DFT results

Q: What does GGA-PBE give for SiC in Pm (on the lattice of GeC) (remark: doubtful)?
A: The first-shell ⟨d⟩ at the Si site is 2.037 Å.

Task: estimate the GGA-PBE result for monoclinic Si₄Ge₃ in C2/m, monoclinic.
Answer: first-shell ⟨d⟩ at the Si site 3.003 Å

Task: estimate the r2SCAN+rVV10 result for SiPS3 in Pc.
Answer: first-shell ⟨d⟩ at the Si site 2.468 Å